First-principles data

| Formula | Space group | System | Method | Remark | E_f [eV atom⁻¹] |
|---|---|---|---|---|---|
| Mg3Zn3Te5Se | P31m | - | revTPSS | doubtful: it includes the strain energy of another functional's geometry | -0.6 |
| monoclinic AlMgPt2 | P21, monoclinic | - | r2SCAN+rVV10 | doubtful: it includes the strain energy of another functional's geometry | -0.9 |
| spinel In2MgO4 | - | - | r2SCAN | - | -2.1 |
| trigonal AgBrClCu | P3m1, trigonal | - | PBEsol | - | -0.4 |
| InGaSe2 | P63mc | sheet, 1 layer | LDA | doubtful: it includes the strain energy of another functional's geometry | -0.5 |
| orthorhombic Ge2NbSi2W | Amm2, orthorhombic | - | PBE | - | -0.2 |
| orthorhombic O8Ti3Zr | Cmmm, orthorhombic | - | PBE | - | -3.1 |
| triclinic Ge2N8SiSnZn4 | P1, triclinic | - | MACE-MPA-0 (machine-learned potential) | - | -0.3 |
| monoclinic AlAsGaIn2Sb3 | Pm, monoclinic | - | PET-OMAD-S (machine-learned potential) | - | -0.1 |
| Ag2Mg4Ga2Se3S5 | P1 | - | PBEsol | - | -0.9 |
| orthorhombic HgPb3SeTe3 | Amm2, orthorhombic | - | PBEsol | - | -0.3 |
| hexagonal AsCa4Cd4Cl4P3 | P-6m2, hexagonal | - | PBE+D4 | - | -1.1 |